Calculated properties

Compound & Space group & Functional & Remark & Largest atomic moment [μB] & Magnetisation [T] & Size of the spin polarisation at Fermi level [%] & Lead of parallel spins over the best other order [meV per magnetic atom] \\
\hline
spinel LiV$_{2}$O$_{4}$ & - & r2SCAN meta-GGA & - & 1.17 & 0.51 & 99 & 8 \\
Ni3Pt11 & P2/m & r2SCAN meta-GGA & the magnetic order is undecided & 1.13 & 0.00 & 0.00 & -2 \\